Relaxed structures from a DFT study of interstitial O near the interface of monoclinic ZrO2(001) on amorphous SiO2

They can include metastable forms and reference structures, such as a clean host or a free molecule. Learned potentials proposed many of the starting structures, and made any amorphous part.

A periodic cell (O179Si39Zr50), relaxed in r2SCAN:
268
Lattice="11.5549 0 0 0.1303 11.6515 0 0 0 26.6745" pbc="T T T"
O 10.638 1.868 0.104
O 0.602 4.131 0.053
O 2.938 8.722 0.094
O 8.059 8.929 0.116
O 3.519 11.428 0.066
O 1.232 6.808 0.219
O 6.23 4.204 0.308
O 2.832 2.306 0.493
O 0.629 9.389 0.499
O 7.538 0.29 0.608
O 9.785 5.341 0.565
Zr 5.771 11.498 0.661
O 5.524 7.075 0.773
Zr 3.594 6.829 0.981
Zr 10.119 9.087 0.994
Zr 0.837 2.26 1.245
Zr 7.849 4.535 1.236
Zr 9.227 0.802 1.402
Zr 4.793 3.218 1.389
Zr 0.177 5.636 1.601
Zr 2.465 10.191 1.555
Zr 6.905 8.058 1.678
O 1.24 0.329 1.792
O 8.41 2.725 1.819
O 3.683 4.933 1.771
O 5.947 9.823 1.898
O 10.78 7.432 2.041
O 5.53 1.469 2.366
O 10.23 10.791 2.42
O 7.833 6.221 2.477
O 0.94 3.818 2.565
O 3.341 8.445 2.584
O 8.724 8.736 2.742
O 10.933 1.762 2.765
O 6.373 4.051 2.843
O 1.757 6.326 2.839
O 3.923 11.059 2.793
O 3.566 2.87 3.235
O 8.208 0.567 3.286
O 10.438 5.169 3.258
O 1.274 9.821 3.276
O 5.953 7.648 3.51
Zr 0.24 0.011 3.69
Zr 7.226 2.323 3.717
Zr 2.672 4.656 3.742
Zr 9.603 7.036 3.748
Zr 4.905 9.437 3.776
Zr 4.026 1.072 4.04
Zr 1.813 8.014 4.149
Zr 8.764 10.402 4.112
Zr 10.964 3.393 4.181
Zr 6.397 5.743 4.19
O 1.976 0.784 4.446
O 4.389 5.423 4.513
O 6.741 10.107 4.495
O 8.952 3.05 4.551
O 11.351 7.6 4.618
O 5.918 1.341 5.056
O 1.325 3.676 5.135
O 10.644 10.653 5.076
O 8.3 5.988 5.152
O 3.688 8.329 5.187
O 11.269 1.486 5.385
O 6.685 3.819 5.428
O 9.059 8.46 5.417
O 4.443 10.819 5.384
O 2.114 6.129 5.46
O 3.631 2.094 5.925
O 1.387 9.077 5.941
O 8.362 11.433 5.946
O 10.59 4.444 5.997
O 6.021 6.666 6.086
Zr 1.623 1.753 6.341
Zr 6.355 11.055 6.343
Zr 8.563 4.093 6.406
Zr 3.98 6.411 6.432
Zr 10.962 8.691 6.399
Zr 9.993 0.429 6.748
Zr 5.369 2.78 6.748
Zr 0.79 5.112 6.827
Zr 7.778 7.412 6.829
Zr 3.147 9.74 6.78
O 2.189 11.552 7.099
O 9.085 2.277 7.21
O 4.428 4.582 7.199
O 6.805 9.21 7.155
O 11.444 6.926 7.308
O 6.257 1.072 7.7
O 10.967 10.376 7.69
O 1.659 3.396 7.76
O 8.646 5.711 7.831
O 4.037 8.036 7.81
O 0.118 1.296 8.018
O 4.841 10.605 7.985
O 7.09 3.652 8.055
O 2.483 5.963 8.105
O 9.447 8.258 8.095
O 2.008 9.371 8.547
O 8.874 0.084 8.56
O 4.29 2.449 8.575
O 11.225 4.746 8.684
O 6.71 7.093 8.738
Zr 7.986 1.898 8.977
Zr 3.348 4.245 9.046
Zr 5.719 8.888 9.009
Zr 1.105 11.207 8.953
Zr 10.321 6.579 9.151
Zr 4.737 0.614 9.331
Zr 0.153 2.927 9.436
Zr 9.454 9.927 9.407
Zr 7.157 5.26 9.497
Zr 2.512 7.625 9.506
O 2.73 0.24 9.739
O 7.459 9.602 9.801
O 5.141 4.92 9.933
O 9.718 2.429 9.985
O 0.541 7.149 10.011
O 6.628 0.858 10.315
O 11.333 10.225 10.267
O 2.018 3.212 10.367
O 4.441 7.813 10.445
O 9.02 5.448 10.504
O 0.47 1.002 10.637
O 7.403 3.328 10.611
O 5.189 10.319 10.586
O 2.859 5.644 10.716
O 9.778 7.99 10.806
O 4.338 1.659 11.119
O 2.114 8.94 11.17
O 9.023 11.077 11.197
O 11.327 3.921 11.345
Zr 2.327 1.225 11.613
O 6.745 6.184 11.583
Zr 9.279 3.663 11.701
Zr 4.74 5.965 11.714
Zr 7.115 10.552 11.691
Zr 0.11 8.34 11.8
Zr 10.681 0.01 11.918
Zr 6.163 2.229 11.857
Zr 3.87 9.552 11.963
Zr 1.545 4.649 12.117
Zr 8.472 7.086 12.444
O 3.039 11.245 12.422
O 7.603 8.842 12.454
O 5.02 3.886 12.581
O 1.476 6.957 12.66
O 11.041 9.93 12.771
O 9.674 1.676 12.946
O 2.543 2.925 12.931
O 7.239 0.699 12.976
O 7.638 3.114 13.142
O 4.032 7.778 13.062
O 9.448 4.957 13.226
O 5.492 10.617 13.171
O 0.653 0.62 13.275
O 10.549 7.128 13.287
O 3.305 5.452 13.366
Si 4.005 3.12 13.62
O 4.769 1.609 13.66
Si 2.745 6.95 13.659
Si 8.262 1.743 13.757
O 0.479 4.857 13.76
Si 10.672 5.649 14.059
Si 5.021 0.071 14.304
O 1.58 9.869 14.329
O 8.05 6.949 14.41
Si 0.783 11.319 14.571
O 3.89 3.522 15.135
O 2.363 7.474 15.142
O 3.887 11.16 15.095
O 10.838 10.995 15.16
O 8.16 1.724 15.383
O 6.085 0.295 15.487
Si 1.655 8.855 15.611
O 10.517 5.502 15.673
O 9.081 8.996 15.715
O 1.458 0.342 15.831
Si 8.176 7.636 15.846
O 0.124 8.663 16.065
Si 10.449 9.736 16.124
Si 6.843 1.428 16.342
O 6.706 7.982 16.408
Si 2.91 11.209 16.364
O 5.96 2.793 16.573
Si 4.551 3.63 16.591
O 2.51 9.667 16.739
O 4.612 5.232 16.845
O 8.777 6.697 17.053
Si 10.145 5.859 17.212
O 3.466 0.329 17.593
O 3.464 2.992 17.593
O 10.322 10.314 17.611
O 4.531 7.757 17.723
O 7.166 0.766 17.783
O 2.298 6.327 17.828
Si 6.046 8.358 17.82
Si 3.905 6.269 17.874
O 11.286 6.809 17.852
O 6.309 9.943 17.981
O 10.049 4.632 18.315
Si 3.092 1.673 18.432
O 1.521 1.598 18.761
Si 1.009 6.532 18.787
Si 7.042 11.145 18.788
O 6.657 7.68 19.169
Si 10.115 10.664 19.159
O 5.552 5.198 19.331
O 4.148 5.652 19.395
O 8.506 10.771 19.412
O 10.783 0.375 19.5
O 4.021 1.724 19.735
Si 10.84 4.37 19.749
O 0.672 5.216 19.673
O 1.27 7.801 19.731
Si 0.387 1.424 19.905
O 11.182 2.83 20.024
O 5.987 11.457 19.971
Si 6.378 6.406 20.103
O 10.802 9.506 20.069
O 7.755 5.668 20.417
O 1.825 10.207 20.531
Si 0.705 9.022 20.598
Si 4.853 0.795 20.753
O 10.012 4.805 21.083
O 1.165 0.973 21.277
O 5.577 6.798 21.462
O 3.692 0.011 21.614
O 5.875 1.74 21.567
Si 8.538 5.037 21.678
Si 2.221 11.326 21.655
O 5.287 4.221 22.061
O 0.559 8.574 22.149
O 7.818 3.636 22.163
Si 6.318 3.03 22.416
Si 5.13 5.738 22.605
O 8.499 6.167 22.862
O 1.77 10.692 23.102
O 3.648 5.901 23.171
Si 0.795 9.423 23.501
O 6.121 5.901 23.88
O 6.135 2.514 23.952
Si 7.527 6.63 24.093
O 10.93 9.919 24.069
O 7.283 8.208 24.324
O 10.248 0.721 24.405
O 1.754 4.77 24.407
O 11.413 3.006 24.472
O 3.592 1.462 24.63
Si 3.281 5.228 24.61
O 8.418 10.492 24.555
O 1.391 8.466 24.657
O 10.812 5.512 24.832
Si 4.869 2.466 24.942
Si 9.938 10.878 24.882
O 4.195 3.928 24.97
Si 0.388 4.398 25.12
Si 11.24 1.631 25.261
Si 7.414 9.48 25.345
O 8.233 6.052 25.448
O 1.178 1.054 25.701
O 3.519 6.257 25.782
O 6.07 10.26 25.755
Si 9.804 6.24 25.863
Si 2.811 1.102 26.012
O 10.248 7.755 26.079
Si 1.438 8.291 26.257
O 5.295 1.863 26.405
O 10.086 10.874 26.501

A periodic cell (O179Si39Zr50), relaxed in r2SCAN:
268
Lattice="11.5549 0 0 0.1303 11.6515 0 0 0 26.6745" pbc="T T T"
O 10.589 1.85 0.113
O 0.519 4.125 0.057
O 2.901 8.714 0.083
O 8 8.899 0.084
O 3.472 11.422 0.066
O 1.196 6.799 0.19
O 6.224 4.2 0.318
O 2.785 2.305 0.495
O 9.68 5.362 0.486
O 0.589 9.375 0.494
O 7.498 0.264 0.623
O 5.489 7.067 0.743
Zr 5.727 11.485 0.681
Zr 3.563 6.82 0.946
Zr 10.075 9.07 0.972
Zr 0.793 2.247 1.249
Zr 7.836 4.508 1.261
Zr 9.19 0.775 1.41
Zr 4.775 3.214 1.403
Zr 0.13 5.631 1.583
Zr 2.431 10.176 1.554
Zr 6.871 8.035 1.671
O 1.206 0.315 1.791
O 8.383 2.694 1.835
O 3.656 4.93 1.756
O 5.92 9.8 1.894
O 10.732 7.411 2.015
O 5.502 1.454 2.375
O 10.201 10.766 2.415
O 7.795 6.204 2.483
O 0.907 3.807 2.562
O 3.312 8.422 2.574
O 8.689 8.717 2.727
O 10.904 1.744 2.77
O 1.705 6.308 2.826
O 3.902 11.044 2.781
O 6.342 4.026 2.854
O 3.543 2.864 3.235
O 10.383 5.143 3.218
O 8.184 0.544 3.298
O 1.252 9.806 3.277
O 5.916 7.626 3.499
Zr 7.207 2.303 3.73
Zr 2.642 4.648 3.735
Zr 9.572 7.02 3.741
Zr 0.347 11.648 3.692
Zr 4.881 9.419 3.773
Zr 4.004 1.059 4.042
Zr 1.792 7.995 4.146
Zr 8.742 10.377 4.115
Zr 10.944 3.38 4.181
Zr 6.37 5.727 4.195
O 1.957 0.767 4.443
O 8.935 3.038 4.55
O 4.364 5.402 4.513
O 6.719 10.083 4.493
O 11.326 7.584 4.601
O 5.898 1.321 5.061
O 1.31 3.661 5.134
O 8.28 5.972 5.148
O 10.628 10.635 5.074
O 3.671 8.31 5.186
O 11.252 1.473 5.383
O 6.67 3.8 5.432
O 9.04 8.443 5.41
O 4.424 10.802 5.379
O 2.096 6.116 5.456
O 3.616 2.08 5.925
O 1.372 9.056 5.939
O 10.578 4.438 5.986
O 8.347 11.406 5.95
O 6.003 6.652 6.083
Zr 1.608 1.737 6.344
Zr 6.339 11.035 6.345
Zr 8.549 4.078 6.408
Zr 3.964 6.393 6.436
Zr 10.947 8.673 6.396
Zr 9.982 0.409 6.751
Zr 5.356 2.761 6.754
Zr 0.781 5.093 6.834
Zr 7.765 7.394 6.831
Zr 3.136 9.72 6.784
O 2.184 11.535 7.097
O 9.068 2.256 7.195
O 4.428 4.571 7.208
O 6.795 9.191 7.155
O 11.44 6.91 7.303
O 6.251 1.054 7.699
O 10.964 10.355 7.689
O 1.659 3.377 7.769
O 8.64 5.696 7.824
O 4.034 8.016 7.815
O 0.116 1.28 8.015
O 4.835 10.586 7.985
O 7.083 3.638 8.056
O 2.48 5.944 8.114
O 9.443 8.239 8.092
O 8.877 0.07 8.563
O 4.289 2.435 8.578
O 2.011 9.356 8.552
O 11.226 4.731 8.68
O 6.705 7.076 8.739
Zr 7.983 1.883 8.976
Zr 5.72 8.873 9.015
Zr 1.116 11.199 8.957
Zr 3.359 4.234 9.062
Zr 10.326 6.563 9.152
Zr 4.74 0.597 9.339
Zr 0.171 2.913 9.445
Zr 9.463 9.909 9.408
Zr 7.156 5.243 9.502
Zr 2.523 7.611 9.521
O 2.739 0.227 9.745
O 7.466 9.586 9.795
O 9.728 2.425 9.954
O 5.144 4.902 9.957
O 0.549 7.135 10.015
O 6.636 0.844 10.315
O 11.348 10.207 10.267
O 2.042 3.195 10.39
O 9.024 5.434 10.484
O 4.453 7.799 10.464
O 0.487 0.99 10.633
O 7.412 3.311 10.607
O 5.199 10.306 10.59
O 2.87 5.635 10.743
O 9.784 7.976 10.809
O 4.35 1.65 11.118
O 2.131 8.92 11.179
O 9.045 11.045 11.198
O 11.35 3.9 11.341
Zr 2.348 1.22 11.635
O 6.754 6.168 11.602
Zr 9.295 3.636 11.679
Zr 7.128 10.535 11.689
Zr 4.751 5.942 11.754
Zr 0.134 8.319 11.808
Zr 6.171 2.215 11.868
Zr 10.839 11.63 11.911
Zr 3.892 9.532 11.979
Zr 1.591 4.613 12.147
Zr 8.493 7.076 12.437
O 3.062 11.227 12.423
O 7.599 8.817 12.451
O 5.042 3.874 12.612
O 1.495 6.967 12.711
O 11.078 9.914 12.787
O 9.71 1.659 12.896
O 7.273 0.672 12.955
O 2.601 2.911 12.985
O 7.675 3.083 13.135
O 4.045 7.775 13.109
O 0.698 0.65 13.246
O 9.437 4.964 13.174
O 5.514 10.59 13.179
O 10.579 7.108 13.265
O 3.309 5.452 13.416
O 4.818 1.572 13.652
Si 8.309 1.707 13.728
Si 4.066 3.102 13.704
O 0.476 4.824 13.743
Si 2.755 6.955 13.72
Si 10.669 5.62 14.014
Si 5.075 0.05 14.319
O 8.183 6.977 14.44
O 1.597 9.926 14.361
Si 0.84 11.397 14.574
O 3.949 11.151 15.139
O 4.057 3.458 15.217
O 2.346 7.525 15.197
O 10.889 11.121 15.167
O 8.262 1.655 15.348
O 6.172 0.247 15.476
O 10.474 5.407 15.612
Si 1.643 8.925 15.648
O 9.081 9.177 15.616
O 1.53 0.433 15.81
Si 8.348 7.73 15.836
O 0.103 8.771 16.111
Si 10.446 9.872 16.114
Si 6.928 1.411 16.3
Si 2.95 11.274 16.386
O 6.081 2.774 16.467
O 4.388 5.436 16.49
O 6.865 7.908 16.46
Si 4.749 3.779 16.705
O 2.499 9.742 16.777
Si 10.366 5.902 17.138
O 9.163 6.982 17.06
O 3.484 0.422 17.609
O 3.542 3.113 17.608
O 0.225 6.566 17.581
O 10.241 10.414 17.609
O 7.237 0.787 17.764
Si 4.115 6.346 17.753
O 4.652 7.865 17.761
Si 6.214 8.372 17.84
O 6.516 9.928 18.006
O 5.83 4.308 18.116
O 10.118 4.762 18.304
Si 3.144 1.801 18.42
O 2.683 6.226 18.415
O 1.565 1.759 18.759
Si 7.105 11.213 18.803
O 5.177 5.474 18.86
Si 1.167 6.504 18.882
O 6.764 7.589 19.171
Si 10.127 10.787 19.164
O 10.851 0.474 19.441
O 8.542 10.927 19.514
O 1.175 7.9 19.655
O 4.034 1.795 19.762
Si 10.817 4.448 19.764
O 0.627 5.324 19.843
Si 0.431 1.529 19.888
Si 6.242 6.286 19.939
O 5.946 11.473 19.897
O 11.188 2.915 20.047
O 10.785 9.622 20.079
O 7.423 5.307 20.319
O 1.818 10.26 20.516
Si 0.678 9.098 20.58
Si 4.848 0.806 20.731
O 9.855 4.859 21.003
O 5.289 6.62 21.202
O 1.19 1.04 21.26
O 3.691 0.024 21.599
O 5.917 1.67 21.581
Si 8.38 4.99 21.598
Si 2.214 11.373 21.643
O 5.248 4.128 22.027
O 0.553 8.612 22.122
O 7.794 3.604 22.252
Si 6.3 2.965 22.441
Si 5.013 5.659 22.497
O 8.319 6.264 22.622
O 3.549 5.797 23.108
O 1.738 10.735 23.084
Si 0.771 9.457 23.483
O 6.024 5.989 23.713
Si 7.447 6.695 23.944
O 6.096 2.469 23.973
O 10.894 9.93 24.041
O 7.195 8.255 24.255
O 10.197 0.718 24.405
O 1.727 4.695 24.437
O 11.334 3.003 24.479
O 8.374 10.491 24.547
O 3.547 1.464 24.642
Si 3.243 5.195 24.598
O 1.363 8.497 24.641
O 10.802 5.53 24.793
Si 9.895 10.871 24.87
Si 4.831 2.449 24.962
O 4.197 3.929 24.973
Si 0.332 4.386 25.121
O 8.217 6.076 25.232
Si 11.185 1.624 25.267
Si 7.355 9.486 25.326
O 1.129 1.058 25.699
O 3.486 6.268 25.728
Si 9.742 6.255 25.78
O 6.02 10.273 25.752
Si 2.761 1.099 26.02
O 10.201 7.762 26.039
Si 1.4 8.289 26.24
O 5.255 1.858 26.426
O 10.045 10.854 26.489

A periodic cell (O179Si39Zr50, charge +1, net moment 1 μB), relaxed in r2SCAN:
268
Lattice="11.5549 0 0 0.1303 11.6515 0 0 0 26.6745" pbc="T T T"
O 0.605 4.123 0.049
O 10.634 1.864 0.102
O 2.942 8.713 0.1
O 8.058 8.919 0.11
O 3.515 11.418 0.071
O 1.236 6.802 0.22
O 6.222 4.192 0.304
O 2.836 2.295 0.498
O 0.632 9.381 0.506
O 7.539 0.277 0.612
O 9.786 5.332 0.563
Zr 5.773 11.484 0.638
O 5.527 7.053 0.782
Zr 3.593 6.817 0.971
Zr 10.119 9.078 0.984
Zr 0.837 2.252 1.236
Zr 7.844 4.529 1.224
Zr 9.229 0.795 1.396
Zr 4.787 3.207 1.379
Zr 0.177 5.629 1.592
Zr 2.464 10.182 1.557
Zr 6.903 8.056 1.667
O 1.235 0.317 1.798
O 8.402 2.718 1.817
O 3.671 4.92 1.773
O 5.931 9.812 1.892
O 10.779 7.425 2.043
O 5.528 1.465 2.369
O 10.231 10.785 2.426
O 7.834 6.214 2.473
O 0.937 3.811 2.561
O 3.337 8.434 2.593
O 8.72 8.732 2.736
O 10.93 1.757 2.76
O 6.37 4.049 2.837
O 1.747 6.321 2.847
O 3.914 11.049 2.806
O 3.563 2.861 3.243
O 8.21 0.56 3.29
O 10.437 5.162 3.259
O 1.277 9.813 3.299
O 5.959 7.644 3.515
Zr 0.233 0 3.683
Zr 7.218 2.312 3.7
Zr 2.667 4.646 3.732
Zr 9.598 7.027 3.734
Zr 4.899 9.423 3.771
Zr 4.022 1.062 4.034
Zr 8.76 10.392 4.103
Zr 10.958 3.383 4.167
Zr 6.394 5.735 4.174
Zr 1.808 8.002 4.152
O 1.971 0.778 4.449
O 8.945 3.045 4.547
O 4.384 5.423 4.507
O 6.734 10.11 4.489
O 11.344 7.6 4.622
O 5.913 1.327 5.059
O 1.317 3.659 5.135
O 8.293 5.975 5.149
O 10.642 10.633 5.086
O 3.684 8.314 5.196
O 11.259 1.472 5.379
O 6.675 3.805 5.421
O 9.044 8.447 5.409
O 4.432 10.798 5.397
O 2.106 6.11 5.462
O 3.628 2.071 5.939
O 10.584 4.433 5.999
O 1.392 9.037 5.994
O 8.359 11.416 5.953
O 6.017 6.646 6.09
Zr 1.617 1.741 6.326
Zr 6.352 11.046 6.334
Zr 8.555 4.086 6.388
Zr 3.98 6.401 6.414
Zr 10.948 8.683 6.39
Zr 9.987 0.422 6.737
Zr 5.372 2.764 6.733
Zr 0.779 5.098 6.812
Zr 7.771 7.403 6.813
Zr 3.152 9.73 6.787
O 6.779 9.19 7.147
O 2.162 11.523 7.099
O 9.079 2.272 7.208
O 4.413 4.564 7.19
O 11.432 6.91 7.308
O 6.257 1.062 7.702
O 10.971 10.369 7.706
O 1.657 3.389 7.759
O 8.636 5.706 7.83
O 4.029 8.016 7.818
O 0.11 1.298 8.011
O 7.082 3.648 8.049
O 4.835 10.597 7.995
O 2.474 5.952 8.103
O 9.44 8.259 8.078
O 8.883 0.09 8.559
O 4.303 2.442 8.584
O 11.223 4.737 8.7
O 2.049 9.376 8.654
O 6.705 7.09 8.753
Zr 1.092 11.211 8.944
Zr 7.984 1.895 8.967
Zr 3.346 4.217 9.017
Zr 5.716 8.876 8.998
Zr 10.314 6.574 9.133
Zr 4.737 0.606 9.324
Zr 0.143 2.912 9.424
Zr 9.453 9.924 9.387
Zr 7.154 5.248 9.48
Zr 2.493 7.566 9.481
O 2.723 0.262 9.715
O 7.454 9.637 9.765
O 5.122 4.925 9.93
O 9.713 2.428 9.996
O 0.512 7.166 10.015
O 6.624 0.861 10.317
O 11.345 10.196 10.294
O 2.027 3.168 10.359
O 9.014 5.449 10.505
O 4.405 7.81 10.476
O 0.463 0.988 10.622
O 7.394 3.33 10.605
O 5.197 10.308 10.588
O 2.82 5.619 10.708
O 9.718 8.019 10.778
O 4.336 1.624 11.141
O 9.024 11.094 11.176
O 2.084 8.846 11.278
O 11.346 3.87 11.375
Zr 2.324 1.188 11.599
O 6.729 6.162 11.592
Zr 9.277 3.679 11.701
Zr 4.737 5.954 11.707
Zr 7.129 10.585 11.658
Zr 11.547 8.431 11.783
Zr 10.659 0.064 11.925
Zr 6.16 2.242 11.852
Zr 3.978 9.531 12.014
Zr 1.589 4.572 12.061
O 2.997 11.152 12.345
Zr 8.428 7.104 12.43
O 7.536 8.842 12.409
O 4.981 3.873 12.591
O 1.54 7.244 12.646
O 10.964 9.992 12.803
O 2.529 2.891 12.941
O 7.233 0.722 12.972
O 9.667 1.693 12.964
O 7.638 3.139 13.136
O 4.123 7.772 13.128
O 9.507 4.971 13.217
O 5.494 10.624 13.166
O 0.669 0.629 13.258
O 3.244 5.496 13.316
O 10.518 7.205 13.253
Si 3.994 3.079 13.637
O 4.75 1.583 13.682
O 0.578 5.134 13.666
Si 2.791 7.005 13.692
Si 8.249 1.767 13.768
Si 10.689 5.74 14.034
Si 5.032 0.056 14.331
O 1.564 9.892 14.337
O 8.052 6.966 14.389
Si 0.79 11.349 14.577
O 3.866 3.545 15.129
O 3.901 11.103 15.093
O 2.366 7.5 15.164
O 10.854 11.04 15.191
O 8.144 1.746 15.389
O 6.102 0.283 15.497
O 10.573 5.539 15.64
Si 1.631 8.88 15.62
O 9.069 9.031 15.675
O 1.499 0.392 15.799
Si 8.181 7.661 15.829
O 11.65 8.666 16.038
Si 10.435 9.759 16.119
Si 6.835 1.435 16.357
O 6.712 7.986 16.397
Si 2.916 11.221 16.362
O 5.934 2.791 16.557
Si 4.533 3.643 16.592
O 4.606 5.245 16.831
O 2.465 9.698 16.755
O 8.807 6.714 17.01
Si 10.175 5.881 17.187
O 3.499 0.351 17.566
O 3.449 3.008 17.593
O 10.3 10.3 17.615
O 4.535 7.771 17.706
O 7.158 0.778 17.796
O 2.303 6.345 17.819
O 11.301 6.833 17.845
Si 6.053 8.363 17.814
Si 3.908 6.284 17.868
O 6.324 9.946 17.971
O 10.07 4.644 18.275
Si 3.1 1.677 18.429
O 1.531 1.565 18.75
Si 1.018 6.545 18.787
Si 7.04 11.147 18.796
O 6.66 7.674 19.157
Si 10.11 10.661 19.166
O 5.553 5.197 19.317
O 4.152 5.663 19.384
O 8.502 10.778 19.421
O 10.784 0.371 19.49
O 4.032 1.729 19.727
Si 10.847 4.373 19.72
O 0.677 5.223 19.658
O 1.28 7.808 19.735
Si 0.389 1.419 19.893
O 11.193 2.832 19.98
O 5.973 11.444 19.97
Si 6.38 6.401 20.095
O 10.801 9.504 20.071
O 7.756 5.66 20.406
O 1.82 10.216 20.533
Si 0.707 9.026 20.601
Si 4.851 0.794 20.753
O 10.013 4.795 21.054
O 1.157 0.982 21.274
O 5.581 6.792 21.454
O 3.684 0.023 21.615
O 5.883 1.732 21.562
Si 8.544 5.026 21.663
Si 2.214 11.336 21.657
O 5.292 4.213 22.052
O 7.824 3.627 22.154
O 0.562 8.575 22.152
Si 6.325 3.022 22.408
Si 5.136 5.729 22.596
O 8.51 6.152 22.852
O 1.763 10.701 23.105
O 3.654 5.89 23.167
Si 0.798 9.425 23.502
O 6.137 2.507 23.946
O 6.128 5.89 23.872
Si 7.536 6.616 24.08
O 10.932 9.908 24.079
O 7.295 8.195 24.314
O 10.249 0.714 24.405
O 1.76 4.761 24.405
O 11.413 3.001 24.469
O 3.592 1.45 24.63
Si 3.287 5.217 24.604
O 8.418 10.487 24.555
O 1.399 8.469 24.66
O 10.819 5.508 24.831
Si 4.872 2.455 24.935
Si 9.938 10.873 24.88
O 4.196 3.916 24.974
Si 0.392 4.391 25.114
Si 11.239 1.627 25.257
Si 7.419 9.466 25.332
O 8.236 6.04 25.442
O 1.176 1.056 25.713
O 6.071 10.244 25.746
O 3.523 6.245 25.779
Si 9.805 6.23 25.858
Si 2.812 1.094 26.012
O 10.25 7.745 26.083
Si 1.442 8.286 26.256
O 5.296 1.848 26.401
O 10.085 10.869 26.503
